Crystal  Case  Theory  Remark  Result
amorphous SiO2 with a surface OH density of 4.1 nm⁻²  O atom (bonded to H, and to Si of the surface; donating an H bond to O) of intact adsorbed OH, areal coverage of 0.69 per square nanometer  r²SCAN+rVV10  one small patch, and a learned potential made the glass; the surface is metastable, as it has a lower form; a bond of the surface opens  length of the O–H bond 0.97 Å; d(O–Si_surf) 1.60 Å; H···O distance as donor D in D–H···O 1.80 Å; perpendicular height above the outermost heavy atom of the adsorbate-free substrate -0.4 Å
pristine Ta(110)  O atom (bonded to H and C, and to 2 Ta of the surface) of intact adsorbed acetic acid, areal coverage of 0.81 per square nanometer  r²SCAN+rVV10  at best metastable, as a reacted form is lower  length of the O–H bond 0.97 Å; length of the O–C bond 1.48 Å; shortest adsorbate–surface O–Ta distance 2.23 Å; maximum O–Ta bond distance to the substrate 2.42 Å; perpendicular height above the outermost heavy atom of the adsorbate-free substrate 1.8 Å
hydroxylated wurtzite ZnO(0001), with 5.6 bridging OH per nm²  surface O atom (bonded to H and Zn, and to Sn of the adsorbate; donating an H bond to O; 0.6 Å above the adsorbate-free surface's top heavy atom) beside the adsorbed product of the step O-H* + SnBr4 → O-SnBr3* + HBr, coverage 0.92 per nm²  r²SCAN+rVV10  the slab has an unscreened polarization field; the product may have lower forms  length of the O–H bond 1.02 Å; length of the O–Zn bond 2.04 Å; length of the O-Sn bond to the adsorbed species 2.00 Å; H···O distance as donor D in D–H···O 1.60 Å
amorphous Al2O3 with a surface OH density of 7.2 nm⁻²  surface O atom (bonded to H and 2 Al, and to W of the adsorbate; donating an H bond to O; 1.3 Å below the adsorbate-free surface's top heavy atom) beside intact adsorbed W(NtBu)2(NMe2)2, areal coverage of 0.45 per square nanometer  r²SCAN+rVV10  one small patch, and a learned potential made the glass; the surface is metastable, as it has a lower form; at best metastable, as a reacted form is lower  length of the O–H bond 1.01 Å; shortest O–Al bond 1.91 Å; longest O–Al bond 1.95 Å; length of the O-W bond to the adsorbed species 2.39 Å; H···O distance as donor D in D–H···O 1.64 Å
hydroxylated (001) face of monoclinic-phase HfO2 bearing 7.6 bridging OH groups per square nanometer  O atom (bonded to H and C, and to Hf of the surface; donating an H bond to O) of intact adsorbed iPrOH, areal coverage of 0.95 per square nanometer  r²SCAN+rVV10  -  length of the O–H bond 0.99 Å; length of the O–C bond 1.46 Å; d(O–Hf_surf) 2.34 Å; H···O distance as donor D in D–H···O 1.92 Å; perpendicular height above the outermost heavy atom of the adsorbate-free substrate 0.8 Å
amorphous InGaZnO4 with 6.9 OH per nm²  surface O atom (bonded to H and In, and to Ga of the adsorbate; donating an H bond to O; 0.3 Å above the adsorbate-free surface's top heavy atom) beside the adsorbed product of the step O-GaEt2* + H2O → O-GaEt(OH)* + C2H6 (earlier: GaEt3 binds at O-H and loses Et as C2H6), coverage 0.86 per nm²  r²SCAN+rVV10  one small patch, and a learned potential made the glass; the surface is metastable, as it has a lower form; the product may have lower forms  length of the O–H bond 0.98 Å; length of the O–In bond 2.20 Å; length of the O-Ga bond to the adsorbed species 1.93 Å; H···O distance as donor D in D–H···O 1.89 Å
hydroxylated hexagonal La2O3(0001), with 10.0 OH per nm²  surface O atom (bonded to H and 3 La; 0.3 Å below the adsorbate-free surface's top heavy atom) beside the adsorbed product of the step O-H* + TaCl5 → O-TaCl4* + HCl, coverage 0.83 per nm²  r²SCAN+rVV10  one of several forms of this termination; the surface is metastable, as it has a lower form; the product may have lower forms  length of the O–H bond 0.96 Å; shortest O–La bond 2.49 Å; longest O–La bond 2.92 Å